formula	space group	theory	result
tetragonal MgBeTe2	No. 115	r2SCAN + spin-orbit coupling	valence-band spin splitting Δ_v 0.00 meV; CB spin splitting 0.00 meV
sodalite-type Mg4P6N12S	-	r2SCAN + spin-orbit coupling	valence-band spin splitting Δ_v 0.00 meV; CB spin splitting 0.00 meV
orthorhombic CsAg2I3	No. 62	r2SCAN + spin-orbit coupling	valence-band spin splitting Δ_v 0.00 meV; VB spin-splitting coefficient α 0.00 eV Å; CB spin splitting 0.00 meV; spin-splitting parameter α of the conduction band 0.00 eV Å
tetragonal Ag2MgSnSe4	No. 121	r2SCAN + spin-orbit coupling	valence-band spin splitting Δ_v 0.00 meV; VB spin-splitting coefficient α 0.05 eV Å; CB spin splitting 0.00 meV; spin-splitting parameter α of the conduction band 0.19 eV Å
PbCl6F2	P-1	r2SCAN + spin-orbit coupling	valence-band spin splitting Δ_v 0.00 meV; VB spin-splitting coefficient α 0.00 eV Å; CB spin splitting 0.00 meV; spin-splitting parameter α of the conduction band 0.00 eV Å
C13H13BrN2O3	P-1	r2SCAN + spin-orbit coupling	valence-band spin splitting Δ_v 0.00 meV; VB spin-splitting coefficient α 0.00 eV Å; CB spin splitting 0.00 meV; spin-splitting parameter α of the conduction band 0.00 eV Å
tetragonal Cs2RbSr2Br7	No. 139	r2SCAN + spin-orbit coupling	valence-band spin splitting Δ_v 0.00 meV; VB spin-splitting coefficient α 0.00 eV Å; CB spin splitting 0.00 meV; spin-splitting parameter α of the conduction band 0.00 eV Å
triclinic GaTeSe2	No. 1	r2SCAN + spin-orbit coupling	valence-band spin splitting Δ_v 59 meV; CB spin splitting 15 meV; spin-splitting parameter α of the conduction band 0.20 eV Å
LiMgGaF6	P42nm	r2SCAN + spin-orbit coupling	valence-band spin splitting Δ_v 0.00 meV; CB spin splitting 0.00 meV
monoclinic C9H6F3NOS	No. 4	r2SCAN + spin-orbit coupling	valence-band spin splitting Δ_v 0.00 meV; CB spin splitting 1 meV
orthorhombic Ba3GeS5	No. 62	r2SCAN + spin-orbit coupling	valence-band spin splitting Δ_v 0.00 meV; VB spin-splitting coefficient α 0.00 eV Å; CB spin splitting 0.00 meV; spin-splitting parameter α of the conduction band 0.00 eV Å
triclinic ZnGa2Te3S	No. 1	r2SCAN + spin-orbit coupling	valence-band spin splitting Δ_v 15 meV; VB spin-splitting coefficient α 0.45 eV Å; CB spin splitting 9 meV; spin-splitting parameter α of the conduction band 0.42 eV Å